DFT results

D019 Co3Pt (P63/mmc) by r2SCAN -> bulk modulus 230 GPa
BaAg3ZnTa3O12 (R-3) by r2SCAN -> volume 12.2 Å³/atom
SrGdScZrS$_{6}$ (Pmc2$_{1}$) by r2SCAN -> shear modulus 32 GPa, Young's modulus 82 GPa
Li$_{3}$Nb$_{2}$V$_{5}$Pd$_{4}$ (Pmma) by r2SCAN -> energy of formation -0.18 eV/atom
Pr$_{2}$Ni$_{2}$I (P6$_{3}$/mmc) by r2SCAN (remark: 4f moments left out; the magnetic order is undecided) -> largest atomic moment 0.34 μB, magnetisation 0.05 T, size of the spin polarisation at Fermi level 45 %, lead of parallel spins over the best other order 0.0 meV per magnetic atom
Ca5Y4Os3O18 (Pc) by r2SCAN -> energy of formation -2.78 eV/atom
Mg$_{2}$TiO$_{3}$ (R3m) by r2SCAN -> shear modulus 152 GPa, Young's modulus 361 GPa
Sb$_{4}$Si$_{3}$O$_{12}$ (I$\bar{4}$3d) by r2SCAN+rVV10 -> bulk modulus 48 GPa
Zr$_{3}$Si (P4$_{2}$/n), (111) face by r2SCAN -> work function 3.53 eV
SrHfSiO5 (C2/c) by HSE06 -> calculated band gap 6.46 eV
Sn3As2 (R-3m) by r2SCAN+rVV10 -> energy of formation -0.06 eV/atom
CsKCa$_{6}$Ge$_{2}$As$_{2}$ (P2/m) by r2SCAN -> shear modulus 15 GPa, Young's modulus 36 GPa
BaCa$_{2}$(O$_{2}$)$_{3}$ (P$\bar{1}$) by r2SCAN -> volume 13.7 Å³/atom
NaMg$_{2}$GaTe$_{4}$ (Pnma) by r2SCAN+rVV10 -> shear modulus 9 GPa, Young's modulus 22 GPa
Ni$_{7}$Ge$_{3}$ (C2/m), (100) face by r2SCAN -> adsorption energy of whole H2O in r2SCAN -0.49 eV
La5RhS4 (I4/m) by r2SCAN -> bulk modulus 76 GPa